formula, space group, case, method, result
LaPSY, "R3m, no. 160", "neutral native Y interstitial, 52 atoms per supercell", GGA-PBEsol, DOS within ~0.4 eV of EF 0.386 states/eV per atom
Ni6SiS2, I4mm, -, r2SCAN+SOC, DOS within ~0.4 eV of EF 0.609 states/eV per atom
N₂Sc₃Sn₂Zr, "P3m1, no. 156", "Mo at the Zr position, sublattice concentration 1/4", r²SCAN, a 3.270 Å; lattice constant c 14.46 Å; mean dopant–neighbour distance over the 3 closest atoms 2.299 Å; relative change in volume per atom -1.528 %
tetragonal scheelite BiO₄V, -, "Cr at the vanadium position, sublattice concentration 1/4", r²SCAN, substitution energy E_sub 2.62 eV
IrLa₆O₁₂, "R3̄, no. 148", "neutral O vacancy defect (next to 1 Ir), 38 atoms per supercell", vdW-DF-C09, computed maximum gap around the Fermi energy 1.185 eV; computed E_LUMO − E_HOMO 0.035 eV
Pt₂Ta(0 1 0) slab, "Immm, no. 71", thickness t = 9.8 Å, r²SCAN, work function φ 4.78 eV
Al₃Ru₂, "I4/mmm, no. 139", "Ga at the Ru position, sublattice concentration 1/18", r2SCAN+SOC, DOS within ~0.4 eV of EF 0.237 states/eV per atom
IrKSe₂(112̄0) slab, "R3̄m, no. 166", thickness t = 5.8 Å, r²SCAN, surface formation energy 0.82 J/m^2